K2TeF6 [No. 159] by r²SCAN -> m_e* (∥ ab) 1.9 m_e, m_e*[001] 1.1 m_e
V6O5F19 [No. 1] by r²SCAN+U+rVV10 -> electron effective mass along [1−10] 3.2 m_e
Zr2Br3Cl3 [Pm] by r²SCAN+rVV10 -> effective electron mass at 15° to the ab-plane normal 1.1 m_e, electron effective mass at 15° from the a axis 2.5 m_e, electron effective mass along b 4.1 m_e
CeBeSc2N4 [No. 63] by r²SCAN -> m_e*[100] 1.4 m_e, electron effective mass along b 1.6 m_e, m_e*[001] 34 m_e
KAgCdS2 [No. 13] by r²SCAN+rVV10 -> electron effective mass at 10° from the normal to the bc plane 0.32 m_e, electron effective mass at 10° from the c axis 0.45 m_e, electron effective mass along b 1.1 m_e
Rb3YPu2O9 [P3m1] by r²SCAN -> m_e* (∥ ab) 17 m_e, m_e*[001] 11 m_e
CsTiBr3 [C2/m] by r²SCAN+U+rVV10 -> electron effective mass at 2° from the c axis 13 m_e, electron effective mass at 2° from the normal to the bc plane 29 m_e
K3CuMg2F9 [C2/m] by r²SCAN -> electron effective mass along b 16 m_e
C4H12AlN [No. 14] by r²SCAN+rVV10 -> effective electron mass at 20° to the [10−1] direction 1.7 m_e, effective electron mass at 22° to the [101] direction 2.1 m_e, electron effective mass along b 5.9 m_e
C4H10CoKN2O7 [P2/c] by r²SCAN+U+rVV10 -> electron effective mass along b 46 m_e
C8H2Cu2N12O [C2/c] by r²SCAN+rVV10 -> effective electron mass at 11° to the [10−1] direction 3.0 m_e, effective electron mass at 32° to the ab-plane normal 7.1 m_e, electron effective mass along b 9.1 m_e
Hf(AsO4)F [No. 12] by r²SCAN -> electron effective mass along b 0.99 m_e, effective electron mass at 4° to the [101] direction 1.0 m_e, effective electron mass at 15° to the [10−1] direction 1.4 m_e
MgNiF6 [No. 166] by r²SCAN+U+rVV10 -> m_e* (∥ ab) 2.1 m_e, m_e*[001] 1.8 m_e
C20H28Ag2N4O10S2 [No. 2] by r²SCAN+rVV10 -> electron effective mass at 17° from the c axis 1.6 m_e, electron effective mass at 19° from the normal to the bc plane 2.2 m_e
RbScPuBr6 [No. 163] by r²SCAN+rVV10 -> m_e* (∥ ab) 10 m_e, m_e*[001] 48 m_e
9R-ZnS by r²SCAN -> m_e* (∥ ab) 0.21 m_e, m_e*[001] 0.19 m_e [expt.: ZnS (wurtzite, P63mc): electron mass = 0.27 m_e (in the basal plane), electron mass = 0.28 m_e (along c)]
RbNa3Ag2Bi2 [No. 6] by r²SCAN+rVV10 -> electron effective mass along b 0.15 m_e, effective electron mass at 10° to the [101] direction 0.18 m_e, electron effective mass along [10−1] 0.27 m_e
Re2O5(SO4)2 [No. 32] by r²SCAN+rVV10 -> electron effective mass along b 9.6 m_e, m_e*[100] 16 m_e
WMo2Se6 [No. 156] by r²SCAN+rVV10 -> m_e* (∥ ab) 0.66 m_e, m_e*[001] 0.95 m_e
Cs3NaU3Se8 [No. 166] by r²SCAN+rVV10 -> m_e* (∥ ab) 3.1 m_e
Pb5Zr3Ti2O15 [No. 8] by r²SCAN -> electron effective mass along b 1.2 m_e, electron effective mass at 3° from the a axis 2.5 m_e, effective electron mass at 3° to the ab-plane normal 10 m_e
C28H30N4NiO8 [No. 2] by r²SCAN+rVV10 -> m_e*[100] 1.9 m_e
SrCo2V2O8 [No. 110] by r²SCAN+U -> m_e* (∥ ab) 7.4 m_e, m_e*[001] 13 m_e
MgHg2S3 [No. 44] by r²SCAN+rVV10 -> m_e*[100] 0.13 m_e, electron effective mass along b 0.15 m_e, m_e*[001] 0.15 m_e